Simulation summary

La8As5S3 (R-3m), neutral La interstitial, 32-atom cell, from the pure elements by PET-OMAD-S (machine-learned potential) => defect formation enthalpy ΔH_f 2.13 eV
CaScNi2Al4 (Amm2) by GGA-PBEsol => lowest optical phonon frequency at Γ (imaginary shown as negative) 144.8 1/cm
(100) tetragonal TiFe2Co5 surface (I4/mmm, #139), 9.6 Å film by GGA-PBEsol (remark: doubtful) => electronic DOS in a window of about ±0.2 eV centered on the Fermi energy 0.975 states/eV per atom, spin polarisation in the vicinity of the Fermi level -58.44 %, largest on-site spin moment 2.921 μB
InSn3Bi (P21/m), (010) surface, 8.0 Å film by PBEsol+D3(BJ) (remark: doubtful: the cells may differ in a second way, such as a distortion that only some of them made, so their differences needn't come from the stated change) => E_vac − E_F 4.13 eV
triclinic HfZr17Zn3N3 (P1, #1) by HSE => electronic DOS in a window of about ±0.4 eV centered on the Fermi energy 0.602 states/eV per atom
(11-20) hexagonal BaZnSn surface (P6_3/mmc, #194), 4.6 Å film by r2SCAN+SOC => E_vac − E_VBM 3.08 eV
(001) cubic SrIrSi surface (P2_13, #198), 12.9 Å film by HSEsol => theoretical band gap 0.00 eV
(001) tetragonal Co8Cu surface (I4/mmm, #139), 3.5 Å film by MEAM (force field) => E_surf 1.92 J m-2
tetragonal Ti2NbSi2 (P4/mbm, #127) by mBEEF => mean atomic volume 15.2 Å³ per atom
monoclinic ordered W0.5Mo0.5S2 (Cm, #8), 2D sheet, 1 layer by rev-vdW-DF2 => E_vac − E_VBM 6.04 eV
tetragonal NiAu3 (P4/mmm, #123), neutral carbon at an interstitial site (C_i), 32-atom cell, Au-rich by r2SCAN+SOC (remark: doubtful: it includes the strain energy of another functional's geometry) => defect formation enthalpy ΔH_f 1.23 eV
CdZn2Se3 (Cc), (010) surface, 6.1 Å film by LDA => CBM depth below vacuum 4.28 eV
(11-20) rhombohedral ordered K0.8Na0.2At surface (R-3m, #166), 10.0 Å film by GGA-PBEsol => E_surf 0.17 J m-2
EuSnF7 (P21), (001) surface, 8.1 Å film by GGA-PBEsol => E_vac − E_F 8.80 eV
MgIr4, (110) film, about 13 Å thick ({210} on the underlying cubic axes), with Cu for the outermost Ir by GGA-PBEsol => E_vac − E_F 4.98 eV
VNi3 (Pmmn) by r²SCAN => lattice constant a 4.066 Å, unit-cell edge length b 4.924 Å, lattice parameter c 4.339 Å, ρ_calc 8.679 g/cm³, mean nearest-neighbour distance 2.459 Å, shortest interatomic distance 2.456 Å
(10-10) hexagonal Hf3Rh2NiGa3 surface (P-62m, #189), 12.3 Å film by r²SCAN => E_vac − E_F 4.00 eV
trigonal ScInAl6N8 (P3m1, #156), neutral aluminum vacancy (V_Al) (site 3 of 6), 48-atom cell by GGA-PBEsol => total spin magnetic moment of the cell 2.945 μB, largest on-site spin moment 0.520 μB
monoclinic AgFeZr2F11 (C2/m, #12), lutetium incorporated on the zirconium sublattice (Lu_Zr), 1 in 4 by PBEsol+DMFT => maximum long-time d-shell magnetic moment in the paramagnetic phase 3.889 μB, largest instantaneous d-shell magnetic moment 3.903 μB
orthorhombic Ti3VN4 (Cmmm, #65), neutral vanadium-on-titanium antisite defect (site 1 of 2), 32-atom cell, from the pure elements by GGA-PBEsol => defect formation enthalpy ΔH_f 1.57 eV
trigonal Sc3C2 (P-3m1, #164), nitrogen incorporated on the carbon sublattice (N_C), 1 in 14 by HSE => substitution energy E_sub -3.00 eV
(100) tetragonal Pd5Cu2Sb surface (I4/mmm, #139), 6.1 Å film by HSE => electronic DOS in a window of about ±0.2 eV centered on the Fermi energy 0.237 states/eV per atom
Pt2Ni3Al5 (P2/m), (110) surface, 5.4 Å film by GGA-PBEsol => electronic DOS in a window of about ±0.2 eV centered on the Fermi energy 0.515 states/eV per atom
trigonal TaMoSi2C4 (P3m1, #156), scandium incorporated on the molybdenum sublattice (Sc_Mo), 1 in 4 by r²SCAN => lattice constant a 3.189 Å, lattice parameter c 10.93 Å, average of the 4 shortest interatomic distances from the doping site 2.138 Å, volume change per atom 1.735 %